Calculated properties

optB88-vdW predicts that ordered W₀.₅Mo₀.₅ (Ama2, #40) has a D(E) averaged from about 0.2 eV below to about 0.2 eV above E_F of 0.432 states/eV per atom.

GGA-PBE predicts that AgTe (F-43m) has a D(E) averaged from about 0.2 eV below to about 0.2 eV above E_F of 0.895 states/eV per atom and a Fermi velocity averaged over the Fermi surface of 5.453 10⁵ m/s.

LDA predicts that fcc Sb (Fm-3m) has a D(E) averaged from about 0.2 eV below to about 0.2 eV above E_F of 0.686 states/eV per atom and a Fermi velocity averaged over the Fermi surface of 13.99 10⁵ m/s.

LDA gives TaPtAl₂ (I4/mmm, #139) a D(E) averaged from about 0.2 eV below to about 0.2 eV above E_F of 0.574 states/eV per atom and a Fermi velocity averaged over the Fermi surface of 3.563 10⁵ m/s.

LDA predicts that ZrWSn₂S₄ (P6̄m2, #187) (+2.25% biaxial strain in the (0001) plane, other dimensions held) has a D(E) averaged from about 0.2 eV below to about 0.2 eV above E_F of 0.348 states/eV per atom.

r²SCAN+rVV10 gives PtAl₃ (Cmmm, #65) a D(E) averaged from about 0.2 eV below to about 0.2 eV above E_F of 0.301 states/eV per atom.

LAK predicts that AuCrTe2 (P-3m1) has a D(E) averaged from about 0.2 eV below to about 0.2 eV above E_F of 0.324 states/eV per atom, a Fermi velocity averaged over the Fermi surface of 5.348 10⁵ m/s, an electron spin polarization in an energy window around E_F of 34.84 % and a largest local spin magnetic moment μ_spin of 3.558 μ_B.

r²SCAN+rVV10 gives Ag₂CdSn (P3m1, #156) (+3% biaxial strain in the (10-10) plane) a D(E) averaged from about 0.2 eV below to about 0.2 eV above E_F of 0.333 states/eV per atom and a Fermi velocity averaged over the Fermi surface of 9.737 10⁵ m/s.

LDA (VWN) gives Ge₂SbGaTe₅ (P3m1, #156) (+2.4% biaxial strain in the (0001) plane) (remark: doubtful: the k-mesh, or the interpolation on it, may be too coarse) a D(E) averaged from about 0.2 eV below to about 0.2 eV above E_F of 0.241 states/eV per atom.

GGA-PBEsol predicts that TaGeSi (P4/mmm, #123) (on the lattice of WGeSi) has a D(E) averaged from about 0.2 eV below to about 0.2 eV above E_F of 0.252 states/eV per atom.

PBE+U predicts that Mg₃Lu (Pm3̄m, #221) has a D(E) averaged from about 0.2 eV below to about 0.2 eV above E_F of 0.782 states/eV per atom, a Fermi velocity averaged over the Fermi surface of 5.421 10⁵ m/s, an arithmetic mean of the Voigt and Reuss shear moduli of 15.57 GPa, a modulus of elasticity (Hill average) of 41.42 GPa, an elastic tensor component C11 of 44.48 GPa and an elastic tensor component C12 of 38.83 GPa.

rSCAN gives A15 Ta₃Au (Pm3̄n, #223) (+1.5% biaxial strain in the (001) plane) a D(E) averaged from about 0.2 eV below to about 0.2 eV above E_F of 1.352 states/eV per atom.

WC gives CoNi3Ge2Si2 (Pm) a D(E) averaged from about 0.2 eV below to about 0.2 eV above E_F of 0.302 states/eV per atom.

LDA predicts that a sheet of HfTiSe2Te2 (remark: doubtful) has a D(E) averaged from about 0.2 eV below to about 0.2 eV above E_F of 0.298 states/eV per atom.

rev-vdW-DF2 predicts that tungsten has a D(E) averaged from about 0.2 eV below to about 0.2 eV above E_F of 0.463 states/eV per atom, a Fermi velocity averaged over the Fermi surface of 8.254 10⁵ m/s, an arithmetic mean of the Voigt and Reuss shear moduli of 151.1 GPa, a modulus of elasticity (Hill average) of 391.9 GPa, an elastic tensor component C11 of 543.6 GPa and an elastic tensor component C12 of 211.1 GPa. In the lab, W (Im-3m) shows a shear modulus of 160 GPa (298 K, annealed), a Young's modulus of 415 GPa (293 K), a C11 of 522.4 GPa (bcc, 298 K) and a C12 of 206 GPa (single crystal).

rev-vdW-DF2 gives Ge₃Sn₂C₃ (P3m1, #156) (+3.6% uniaxial strain along [0001]) a D(E) averaged from about 0.2 eV below to about 0.2 eV above E_F of 0.323 states/eV per atom, an energy relative to the unstrained structure of 5.183 meV/atom and a stress along the uniaxial loading direction (positive for tension) of 2.557 GPa.